First-principles data

r²SCAN run on hexagonal Sr3(BO3)As in #194 finished: shear modulus = 41 GPa, Young's modulus = 100 GPa
r²SCAN run on KSr2TaO5 in I4/mcm finished: volume = 16.6 Å³/atom
r²SCAN run on BaZn2O3 in Pna21 (remark: without LO-TO splitting) finished: highest zone-center phonon frequency = 593 cm-1
HSE06 with spin-orbit coupling where it matters, over all directions run on CdSb2F8 in C2/c, carriers: electrons finished: mean electron effective mass = 0.94 m_e
r²SCAN run on tetragonal Sr2Mn2CuAs2O2 in #119 finished: formation energy = -1.60 eV/atom
HSE run on orthorhombic BaCu2SiS4 in #23 finished: highest vibration at Γ, without the longitudinal shift, in HSE06 = 514 cm⁻¹, scattering efficiency of the strongest Raman line between 150 and 450 cm⁻¹ in HSE06 = 437.6 10⁻⁹ per cm and steradian, scattering efficiency of all the Raman lines between 150 and 450 cm⁻¹, longitudinal ones aside, in HSE06 = 861.6 10⁻⁹ per cm and steradian, share of the strongest Raman line between 150 and 450 cm⁻¹ in the spectrum's area, in HSE06 = 39 %, strongest Raman line between 150 and 450 cm⁻¹ in HSE06 = 388 cm⁻¹
r²SCAN run on rhombohedral Hf3FeCo8 in #160 finished: formation energy = -0.22 eV/atom
HSE run on orthorhombic KAuSe in #63 finished: theoretical least direct gap = 3.08 eV
r2SCAN+rVV10 run on monoclinic Sr2Bi2O2Se3 in #12 finished: bulk modulus = 47 GPa
r2SCAN+rVV10 run on zircon lutetium orthovanadate, (100) slab finished: surface energy = 0.84 J/m2
r²SCAN run on tetragonal CaPd2P2 in #139 finished: formation energy = -0.93 eV/atom
r²SCAN run on trigonal LaMnSbO6 in #149 finished: density = 5.75 g/cm³, energy above competing phases = -39 meV/atom, cohesive energy = 5.40 eV/atom
r²SCAN run on tetragonal KNa8In4 in #139 finished: net magnetic moment = 0.00 μB/atom
r²SCAN run on Sc5TeSe5 in C2/m finished: density = 4.92 g/cm³, energy above competing phases = 70 meV/atom, cohesive energy = 4.97 eV/atom, states at Fermi level = 0.46 per eV per atom
G₀W₀@r2SCAN run on cubic HfMoTc2 in #225 finished: lifetime of electrons at 2 eV by G0W0 = 11.1 fs, inelastic mean free path of electrons at 2 eV by G0W0 = 4.4 nm, inelastic mean free path of electrons at 5 eV by G0W0 = 0.9 nm, lifetime of holes at 2 eV by G0W0 = 17.6 fs, inelastic mean free path of holes at 2 eV by G0W0 = 7.5 nm
r²SCAN run on ZrNiIn in Pmma finished: volume = 17.8 Å³/atom
an optimally tuned hybrid (PBE-based, with a spin-orbit correction) run on Ba5In6O14 in Cmc21 finished: theoretical excess of the least direct gap over the band gap, by the optimally tuned hybrid = 0.03 eV
Boltzmann equation in r2SCAN run on Y2IrO6 in P21/c (remark: without scattering by spins) finished: ratio of the lattice thermal conductivity in r2SCAN at 300 K in the best direction to that in the worst = 2.08, lattice thermal conductivity in r2SCAN at 300 K in the worst direction = 2.34 W/(m K), mean lattice thermal conductivity at 300 K by the Boltzmann equation in r2SCAN = 3.75 W/(m K)
BSE on r2SCAN run on ferroelectric lithium tantalate in #161 finished: linear dichroism of the O K edge = 0.80 Mb, depth of the O K edge's first peak under the conduction band by the Bethe-Salpeter equation = 1.1 eV
r2SCAN+U run on MnZr2O6 in C2/m (remark: without scattering by spins) finished: lattice thermal conductivity along a at 300 K by the Boltzmann equation in r2SCAN+U = 15.53 W/(m K), lattice thermal conductivity along b at 300 K by the Boltzmann equation in r2SCAN+U = 16.78 W/(m K), lattice thermal conductivity along c at 300 K by the Boltzmann equation in r2SCAN+U = 12.98 W/(m K), lattice thermal conductivity in its best direction at 300 K by the Boltzmann equation in r2SCAN+U = 16.78 W/(m K), mean lattice thermal conductivity with one isotope of each element at 300 K by the Boltzmann equation in r2SCAN+U = 14.96 W/(m K)
r²SCAN run on CuAu-I ordered InGaAs2 finished: net magnetic moment = 0.00 μB/atom
r²SCAN run on Zr2FeCo3 in R-3m finished: density = 8.05 g/cm³, energy above competing phases = 68 meV/atom, cohesive energy = 5.25 eV/atom, states at Fermi level = 0.73 per eV per atom
r²SCAN run on Sc4GeN3 in P63/mmc finished: resistivity at 300 K of a square wire 8 nm wide in r2SCAN, with any correction for spin-orbit coupling = 43.9 μΩ cm, Drude lifetime of the electrons at 300 K in r2SCAN, with any correction for spin-orbit coupling = 13.2 fs, phonon-limited resistivity at 77 K by Ziman's formula in r2SCAN, with any correction for spin-orbit coupling = 6.76 μΩ cm, plasma energy in r2SCAN, with any correction for spin-orbit coupling = 3.37 eV, rise of the phonon-limited resistivity with temperature at 300 K = 0.358 % per K, ratio of the highest to the lowest resistivity by direction in r2SCAN, with any correction for spin-orbit coupling = 9.24
r²SCAN run on triclinic Ba6Mg11F34 in #2 finished: bulk modulus = 67 GPa